## α-cristobalite SiO₂(101) (4.9 single silanols per nm²) with adsorbed GaBr₃, not dissociated, surface concentration 0.61E14 cm-2
ωB97M-V//r2SCAN+rVV10 results
remark: the same calculation in r2SCAN+rVV10 missed its lab check; counts from the monomer, though the vapour can be largely dimers
adsorption energy E_ads (negative = exothermic): -1.22 eV

## CH₃CH₂OH on F-precovered Mo(110) (10.7 F/nm²), 1.12 nm² surface supercell
rev-vdW-DF2 results
remark: this method missed its lab check on clean surfaces; the layer has a lower arrangement that the search missed
E_ads (negative if bound): -1.27 eV
ΔΔE_ads vs. clean surface (positive = weaker binding): -0.34 eV

## MeOH adsorbed on Si(100)-(2×1), with one NH2 and one H on each dimer, and every NH2 on the same side of the row, not dissociated, surface concentration 0.85E14 cm-2
RPBE-D3//r2SCAN+rVV10 results
remark: not checked against measurements
adsorption energy E_ads (negative = exothermic): -0.53 eV

## CH₃CH₂CHCH₂(ads) on Ru(0001)
RPBE//rev-vdW-DF2 results
remark: the same calculation in rev-vdW-DF2 missed its lab check
E_ads (negative if bound): -0.28 eV
formation energy ΔEf with respect to gaseous CH₄ and H₂: 3.55 eV

## Si₂H₆ adsorbate on Si-terminated TaSi₂(101̄2) bearing 6.5 I atoms nm⁻², 1.53 nm² surface supercell
rev-vdW-DF2 results
remark: this method missed its lab check on clean surfaces; the surface itself rearranges; an adsorbed state may be short-lived; the search may have missed a lower arrangement of the layer
E_ads (negative if bound): -0.35 eV

## Ga(NEt2)3 adsorbed on hydroxylated α-Al2O3(0001), with 15.3 bridging OH per nm², coverage 0.73 per nm², intact
r2SCAN+rVV10 results
remark: not checked against measurements; counts from the monomer, though the vapour can be largely dimers; a bond of the surface opens
adsorption energy E_ads (negative = exothermic): -1.37 eV

## tBuOH adsorbed on fluorinated monoclinic HfO2(-111), with 18.3 F per nm², not dissociated, surface concentration 0.76E14 cm-2
ωB97M-V//r2SCAN+rVV10 results
remark: not checked against measurements; the surface is metastable, as it has a lower form; a bond of the surface opens
adsorption energy E_ads (negative = exothermic): -1.44 eV

## cyclo[CH₂CH₂CH₂CHCH] adsorbate on the Si-terminated (111) surface of CoSi₂
RPBE//rev-vdW-DF2 results
remark: the same calculation in rev-vdW-DF2 missed its lab check
E_ads (negative if bound): 0.24 eV
formation energy ΔEf with respect to gaseous CH₄ and H₂: 5.61 eV